amorphous indium-zinc oxide (5:1 In:Zn), O atom (bonded to 3 In and 1 Zn; 2.65 Å from the defect) at an O vacancy (charge +2; the missing O was bonded to 3 In and 1 Zn; nearest metals In at 2.2 Å, In at 2.3 Å, Zn at 2.7 Å, In at 2.7 Å and In at 3.4 Å) by HSE06 on r²SCAN geometries (remark: such values missed their lab check; a learned potential made the glass) -> electric quadrupole coupling constant C_Q of the O-17 nucleus 2.03 MHz
amorphous indium-gallium oxide (3:1 In:Ga), O atom (bonded to 4 In; 3.00 Å from the defect) at an O vacancy (charge 0; the missing O was bonded to 4 In; nearest metals In at 1.7 Å, In at 2.3 Å, In at 2.6 Å, In at 2.7 Å and Ga at 2.9 Å) by HSE06 on r²SCAN geometries (remark: such values missed their lab check; a learned potential made the glass; it may ionize in a larger cell) -> electric quadrupole coupling constant C_Q of the O-17 nucleus 3.11 MHz
amorphous gallium-zinc oxide (5:1 Ga:Zn), O atom (bonded to 3 Ga; 3.03 Å from the defect) at an O vacancy holding one H (charge -1; as H on metal; the missing O was bonded to 3 Ga; nearest metals Ga at 1.5 Å, Ga at 1.5 Å, Ga at 1.8 Å, Ga at 3.3 Å and Ga at 3.5 Å) by HSE06 on r²SCAN geometries (remark: such values missed their lab check; a learned potential made the glass; metals trap two of the electrons) -> electric quadrupole coupling constant C_Q of the O-17 nucleus 3.93 MHz
amorphous indium-gallium oxide (2:1 In:Ga), O atom (bonded to 2 In and 1 Ga; 3.98 Å from the defect) at an O vacancy (charge +2; the missing O was bonded to 2 In and 1 Ga; nearest metals In at 2.0 Å, In at 2.1 Å, Ga at 2.4 Å, In at 2.9 Å and Ga at 3.4 Å) by HSE06 on r²SCAN geometries (remark: such values missed their lab check; a learned potential made the glass; includes a lasting rearrangement of the glass) -> electric quadrupole coupling constant C_Q of the O-17 nucleus 6.34 MHz
amorphous indium gallium zinc oxide with an atomic ratio of In:Ga:Zn = 1:1:2, O atom (bonded to 1 In and 3 Zn at 1.93 to 2.13 Å), non-defective cell, melt-quench realization 7 by HSE06 on r²SCAN geometries (remark: such values missed their lab check; a learned potential made the glass) -> electric quadrupole coupling constant C_Q of the O-17 nucleus 2.19 MHz
amorphous indium gallium zinc oxide with an atomic ratio of In:Ga:Zn = 2:1:2, O atom (bonded to 1 In, 1 Ga and 2 Zn at 1.86 to 2.43 Å), non-defective cell, melt-quench realization 7 by HSE06 on r²SCAN geometries (remark: such values missed their lab check; a learned potential made the glass; the sign means little, as η is near 1) -> electric quadrupole coupling constant C_Q of the O-17 nucleus -3.30 MHz
amorphous In-Ga-Zn oxide (In:Ga:Zn = 1:3:6), O atom (bonded to 1 In and 3 Zn; 2.53 Å from the defect) at an O vacancy (charge +2; the missing O was bonded to 1 In and 3 Zn; nearest metals Zn at 2.2 Å, Zn at 2.2 Å, Zn at 2.3 Å, In at 2.4 Å and Zn at 3.0 Å) by HSE06 on r²SCAN geometries (remark: such values missed their lab check; a learned potential made the glass; includes a lasting rearrangement of the glass) -> electric quadrupole coupling constant C_Q of the O-17 nucleus -1.63 MHz
amorphous indium gallium zinc oxide with an atomic ratio of In:Ga:Zn = 3:1:1, O atom (bonded to 3 In and 1 Ga; 3.66 Å from the defect) (the lower in coupling of 2 such) at an O vacancy (charge +2; the missing O was bonded to 4 In; nearest metals In at 2.2 Å, In at 2.6 Å, In at 2.7 Å, In at 3.1 Å and In at 3.6 Å) by LAK on r²SCAN geometries (remark: such values missed their lab check; a learned potential made the glass) -> electric quadrupole coupling constant C_Q of the O-17 nucleus -2.30 MHz
amorphous indium-zinc oxide (1:5 In:Zn), O atom (bonded to 4 Zn at 1.96 to 2.09 Å), non-defective cell, melt-quench realization 6 by DFT (r2SCAN) (remark: such values missed their lab check; a learned potential made the glass) -> electric quadrupole coupling constant C_Q of the O-17 nucleus 2.33 MHz, ηQ 0.53
amorphous indium gallium zinc oxide with an atomic ratio of In:Ga:Zn = 5:1:3, O atom (bonded to 2 In and 2 Zn at 1.97 to 2.09 Å), non-defective cell, melt-quench realization 5 by HSE06 on r²SCAN geometries (remark: such values missed their lab check; a learned potential made the glass; the sign means little, as η is near 1) -> electric quadrupole coupling constant C_Q of the O-17 nucleus -2.54 MHz
amorphous indium-gallium oxide (1:5 In:Ga), O atom (bonded to 3 Ga; 3.68 Å from the defect) at an O vacancy holding one H (charge +1; as H on metal; the missing O was bonded to 3 Ga; nearest metals Ga at 1.7 Å, Ga at 2.1 Å, Ga at 2.2 Å, Ga at 3.4 Å and Ga at 3.6 Å) by LAK on r²SCAN geometries (remark: such values missed their lab check; a learned potential made the glass; the structure isn't a minimum in HSE06) -> electric quadrupole coupling constant C_Q of the O-17 nucleus 4.86 MHz
amorphous In-Ga-Zn oxide (In:Ga:Zn = 2:1:3), O atom (bonded to 2 In and 2 Zn at 2.03 to 2.15 Å), defect-free, quenched sample 5 by DFT (r2SCAN) (remark: such values missed their lab check; a learned potential made the glass) -> electric quadrupole coupling constant C_Q of the O-17 nucleus 2.19 MHz, ηQ 0.35
amorphous indium-gallium oxide (1:1 In:Ga), O atom (bonded to 4 In; 2.47 Å from the defect) at an O vacancy (charge +2; the missing O was bonded to 3 In and 1 Ga; nearest metals In at 2.1 Å, Ga at 2.2 Å, In at 2.3 Å, In at 2.6 Å and Ga at 3.4 Å) by HSE06 on r²SCAN geometries (remark: such values missed their lab check; a learned potential made the glass) -> electric quadrupole coupling constant C_Q of the O-17 nucleus 3.43 MHz
amorphous gallium-zinc oxide (1:1 Ga:Zn), O atom (bonded to 2 Ga and 1 Zn at 1.84 to 1.98 Å), non-defective cell, melt-quench realization 6 by DFT (r2SCAN) (remark: such values missed their lab check; a learned potential made the glass) -> electric quadrupole coupling constant C_Q of the O-17 nucleus 5.16 MHz, ηQ 0.42
amorphous In-Zn oxide (In:Zn = 2:1), O atom (bonded to 4 In at 2.08 to 2.31 Å), defect-free, quenched sample 8 by HSE06 on r²SCAN geometries (remark: such values missed their lab check; a learned potential made the glass) -> electric quadrupole coupling constant C_Q of the O-17 nucleus -3.14 MHz
amorphous indium-zinc oxide (1:2 In:Zn), O atom (bonded to 4 Zn at 1.90 to 2.00 Å), non-defective cell, melt-quench realization 7 by DFT (r2SCAN) (remark: such values missed their lab check; a learned potential made the glass; the sign means little, as η is near 1) -> electric quadrupole coupling constant C_Q of the O-17 nucleus -1.40 MHz, ηQ 0.95
amorphous Ga-Zn oxide (Ga:Zn = 1:5), O atom (bonded to 4 Zn; 3.55 Å from the defect) at an O vacancy (charge 0; the missing O was bonded to 1 Ga and 3 Zn; nearest metals Zn at 1.6 Å, Ga at 1.6 Å, Zn at 2.4 Å, Zn at 2.4 Å and Ga at 3.2 Å) by LAK on r²SCAN geometries (remark: such values missed their lab check; a learned potential made the glass) -> electric quadrupole coupling constant C_Q of the O-17 nucleus 1.95 MHz
amorphous gallium-zinc oxide (1:2 Ga:Zn), O atom (neighbours Ga at 1.84 Å (which has 4 O), Zn at 1.91 Å (3 O), Zn at 1.92 Å (4 O); 3.41 Å from the defect) at an O vacancy (charge +2; the missing O was bonded to 1 Ga and 3 Zn; nearest metals Zn at 2.3 Å, Zn at 2.8 Å, Zn at 3.3 Å, Zn at 3.3 Å and Zn at 3.6 Å) by DFT (r2SCAN) (remark: such values missed their lab check; a learned potential made the glass; includes a lasting rearrangement of the glass) -> electric quadrupole coupling constant C_Q of the O-17 nucleus 5.19 MHz, ηQ 0.29
amorphous InGaZnO4 (cooled at 3 K/ps), O atom (bonded to 1 In and 2 Ga at 1.82 to 2.13 Å), defect-free, quenched sample 6 by HSE06 on r²SCAN geometries (remark: such values missed their lab check; a learned potential made the glass) -> electric quadrupole coupling constant C_Q of the O-17 nucleus 6.21 MHz
amorphous indium gallium zinc oxide with an atomic ratio of In:Ga:Zn = 2:3:1, O atom (bonded to 3 Ga; 2.25 Å from the defect) at interstitial H (charge -1; as H on metal; nearest metals Ga at 1.6 Å, Ga at 2.3 Å, Ga at 2.5 Å, Ga at 2.7 Å and Ga at 3.0 Å) by DFT (r2SCAN) (remark: such values missed their lab check; a learned potential made the glass; usually not the lowest form at this charge) -> electric quadrupole coupling constant C_Q of the O-17 nucleus 5.45 MHz, ηQ 0.53
amorphous indium gallium zinc oxide with an atomic ratio of In:Ga:Zn = 4:1:1, O atom (bonded to 3 In and 1 Zn; 3.05 Å from the defect) at an O vacancy with one H 4.1 Å away (charge -1; as H on metal; the missing O was bonded to 3 In and 1 Ga; the metals nearest to the vacant site are In at 1.6 Å, In at 1.7 Å, In at 2.5 Å, In at 3.3 Å and In at 3.4 Å) by LAK on r²SCAN geometries (remark: such values missed their lab check; a learned potential made the glass; it may ionize in a larger cell; metals trap two of the electrons, and in HSE06 such forms are almost never as stable as charge +1) -> electric quadrupole coupling constant C_Q of the O-17 nucleus -2.20 MHz
amorphous indium gallium zinc oxide with an atomic ratio of In:Ga:Zn = 3:2:1, O atom (bonded to 2 In and 1 Ga; 2.91 Å from the defect) at an O vacancy holding one H (charge +1; as H on metal; the missing O was bonded to 2 In and 1 Ga; nearest metals Ga at 1.8 Å, In at 2.2 Å, In at 2.3 Å, In at 3.6 Å and Ga at 3.7 Å) by HSE06 on r²SCAN geometries (remark: such values missed their lab check; a learned potential made the glass) -> electric quadrupole coupling constant C_Q of the O-17 nucleus 4.68 MHz
amorphous indium gallium zinc oxide with an atomic ratio of In:Ga:Zn = 3:1:2, O atom (bonded to 1 In and 3 Zn; 3.91 Å from the defect) at an O vacancy (charge +2; the missing O was bonded to 2 In and 1 Zn; nearest metals Zn at 2.2 Å, In at 2.6 Å, In at 2.6 Å, Zn at 2.9 Å and In at 3.1 Å) by HSE06 on r²SCAN geometries (remark: such values missed their lab check; a learned potential made the glass) -> electric quadrupole coupling constant C_Q of the O-17 nucleus 3.62 MHz
amorphous indium-gallium oxide (1:2 In:Ga), O atom (bonded to 1 In and 3 Ga at 1.91 to 2.32 Å), non-defective cell, melt-quench realization 7 by DFT (r2SCAN) (remark: such values missed their lab check; a learned potential made the glass) -> electric quadrupole coupling constant C_Q of the O-17 nucleus 2.99 MHz, ηQ 0.62